First-principles data

| formula | symmetry | system | method | remark | result |
|---|---|---|---|---|---|
| amorphous In-Ga-Zn oxide (In:Ga:Zn = 2:1:1) | - | In atom (bonded to 5 O; 2.67 Å from the defect) at an O vacancy holding one H (charge +1; as H on metal; the missing O was bonded to 3 In and 1 Zn; nearest metals In at 1.9 Å, In at 2.5 Å, Zn at 2.6 Å, In at 2.7 Å and In at 3.3 Å) | LAK on r2SCAN geometries | such values missed their lab check, which had only other elements; a learned potential made the glass; includes a lasting rearrangement of the glass | ¹¹⁵In nuclear quadrupole coupling constant (C_Q) 250 MHz |
| monoclinic HfO2 | P21/c | interstitial Ag, in its lowest form at each charge | r²SCAN | not checked against measurements | (2+/+) thermodynamic transition level above the valence band edge 0.92 eV; pressure dependence of the (+2/+1) level above EV, d(ET − EV)/dP -1 meV/GPa; pressure dependence of the (+2/+1) level depth below EC, d(EC − ET)/dP 7 meV/GPa |
| β-Si3N4 | P63/m | interstitial H, charge +1, no free-carrier scattering, 1e20 defects/cm³ | HSE06 (partly with r2SCAN force constants) + T-matrix and Boltzmann transport | the same calculation in r2SCAN missed its lab check on dopants that give free carriers; the defect's scattering is probably a little low; this method makes the pure crystal's conductivity far too high | phonon thermal conductivity normal to the c-axis at 300 K 127 W m-1 K-1; lattice contribution to the thermal conductivity in the c direction at 300 K 276 W m-1 K-1 |
| Si₀.₅Ge₀.₅(100)-(2×1) with H-capped dimers (one H per dimer atom) and adsorbed Mo(CO)₆ | - | undissociated, 0.82 molecules/nm² | r2SCAN+rVV10 | one random arrangement of the alloy | net charge of the adsorbed species by Bader partitioning -0.05 e; adsorption-induced vacuum level shift 0.00 eV |
| In-Ga-O in the amorphous phase (In:Ga at. ratio 1:2) | - | O atom (bonded to 1 In and 2 Ga; 3.24 Å from the defect) at interstitial H (charge +1; as a hydroxyl; nearest metals Ga at 2.5 Å, Ga at 2.5 Å, Ga at 2.7 Å, Ga at 3.3 Å and Ga at 3.5 Å) | r²SCAN | not checked against measurements; a learned potential made the glass; without the cell's charged background, about 0.2 eV higher per unit of positive charge; with the core hole its sign may differ | O 1s binding energy shift without final-state effects, relative to the O average in the defect-free film 0.07 eV; ΔEB(O 1s, initial state) with respect to the same site in the defect-free cell 0.23 eV |
| P21/c ZrO₂ with 37.5% of the cations replaced by Sn | - | no applied stress, one SQS realization with cell contents Zr₂₀Sn₁₂O₆₄ | PBEsol | the monoclinic phase is strongly distorted | mean static dielectric constant at fixed strain 21.1; smallest principal component of the clamped static dielectric tensor 15.8; intermediate principal low-frequency dielectric constant at constant strain, ionic plus electronic 20.8; largest principal low-frequency dielectric constant, clamped (fixed strain) 26.6 |
| perovskite SrTiO3 with 1 Sn for Ti in 8 formula units | - | stress-free | r2SCAN+rVV10 | not checked against measurements | energy with respect to 0.875 SrTiO₃ + 0.125 SrSnO₃ in their perovskite phases 20.2 meV per formula unit |
| In-Ga-Zn oxide (amorphous, 1:2:1 metal atomic ratio) | - | H that isn't a hydroxyl's at an O vacancy holding one H (charge 0; with one electron trapped on metals) | r²SCAN | not checked against measurements; a learned potential made the glass; such forms are almost never the stable ones; some sites may ionize in a larger cell | ¹H hyperfine Fermi contact term (13-site average) 44 MHz; lowest ¹H A_iso among 13 sites 7 MHz; highest ¹H isotropic hyperfine coupling A_iso among 13 sites 147 MHz; standard deviation (1σ) of the ¹H isotropic hyperfine coupling constant over 13 sites 43 MHz; isotropic ¹H hyperfine coupling (mean over the 4 sites where it's bonded to 1 Ga) 27 MHz; isotropic ¹H hyperfine coupling (mean over the 3 sites where it's bonded to 1 In and 1 Ga) 68 MHz |
| Hacac adsorbed on Ni/Si-terminated NiSi(111) | - | Hacac: acetylacetone (enol) | detailed balance with unit sticking on rev-vdW-DF2 | this method missed its lab check on binding energies | log10 k_des (s⁻¹) at 200 °C 2.2; log10 k_des (s⁻¹) at 300 °C 5.2; log10 k_des (s⁻¹) at 400 °C 7.4 |
| gaseous CF2Cl | - | name: chlorodifluoromethyl radical | CCSD(T)//ωB97X-D3(BJ) | not checked against measurements | vertical IP 10.01 eV; electron affinity at the fixed neutral geometry 0.58 eV; first VDE of the corresponding monoanion 3.58 eV |
| gaseous VO(NH2)3 | - | name: triamidooxovanadium | binary-encounter-Bethe (BEB) theory on Hartree-Fock orbitals with an ωB97M-V threshold | not checked against measurements; Hartree-Fock's electronic state may differ from DFT's | total ionization cross section at an incident electron energy of 10 eV 0.152 Å²; total ionization cross section at an incident electron energy of 12 eV 0.493 Å²; total ionization cross section at an incident electron energy of 15 eV 1.47 Å²; total ionization cross section at an incident electron energy of 20 eV 3.83 Å²; total ionization cross section at an incident electron energy of 30 eV 7.52 Å²; total ionization cross section at an incident electron energy of 50 eV 10.9 Å² |
| the gas-phase dissociative electron attachment e⁻ + ZnEt2(AsH3) → ZnEt(AsH3) + C2H5⁻ | - | - | B2GP-PLYP-D3(BJ)//ωB97X-D3(BJ) | not checked against measurements | thermochemical threshold at 0 K 3.13 eV |
| addition reaction MoOCl₃ + H₂ → MoH(OH)Cl₃ in the gas phase | - | - | ωB97M-V//ωB97X-D3(BJ) | not checked against measurements | ΔH_rxn at 298 K 61.1 kJ/mol; ΔG of reaction at 100 °C and 1 bar 105.3 kJ/mol; ΔG of reaction at 200 °C and 1 bar 117.0 kJ/mol; ΔG of reaction at 300 °C and 1 bar 128.8 kJ/mol; ΔG of reaction at 400 °C and 1 bar 140.5 kJ/mol |
| aqueous cleavage of the Sb-O bond of Sb(OH)2-OSb(OH)2 (a cluster model of the native oxide of a III-V compound of Sb) by water | - | alt. to lowest path found, associative mechanism, pure H₂O, 3 additional explicit H₂O | PBE0-D3(BJ)/SMD//B3LYP-D4 | this method missed its lab check; rough, as a constrained structure stands in for a saddle | maximum Gibbs energy rise from the reactants or any minimum to a later transition state at 25 °C 70.0 kJ/mol |
| CH₃ adsorbate on a hydroxylated α-Al₂O₃(0001) surface with a bridging OH coverage of 15.3 per nm² | - | undissociated, 0.73 molecules/nm² | ωB97M-V//r2SCAN+rVV10 | not checked against measurements | binding energy to the surface (negative if bound) -0.22 eV |
| reaction Ir(MeCp)(chd)* + O* → Ir(chd)* + cyclo[C(CH3)(O)CHCHCHCH]* on Ir(211) | - | chd: 1,3-cyclohexadiene | harmonic transition-state theory on rev-vdW-DF2 | this method missed its lab check on barriers; the saddle is only one stage's, and another may be higher; a much lower path may exist; DFT didn't follow the whole path | log10 of the forward rate coefficient in s⁻¹ per surface site at 200 °C, for unit coverages of the reactants -28.1; log10 of the forward rate coefficient in s⁻¹ per surface site at 300 °C, for unit coverages of the reactants -20.8; log10 of the forward rate coefficient in s⁻¹ per surface site at 400 °C, for unit coverages of the reactants -15.6; log10 of the site-normalized backward rate constant in s⁻¹ at unit coverages, 300 °C -24.1 |